Computed values

When a pair made of a hydrogen interstitial and tin-site indium (H$_{\mathrm{i}}$–In$_{\mathrm{Sn}}$) in rutile tin dioxide (space group P4$_2$/mnm, tetragonal) (charge +1, spin 1/2, about C1 symmetry, nucleus: Sn with 6 O at 2.05 to 2.08 Å, 4.8 Å from the atom with the most spin) is calculated with r2SCAN on HSE06 geometries (remark: the isotropic part lacks core polarization), the isotropic ¹¹⁹Sn hyperfine coupling constant A$_{iso}$ is 25.5 MHz and the anisotropic ¹¹⁹Sn hyperfine coupling constant b (A∥ = a + 2b) is -0.43 MHz.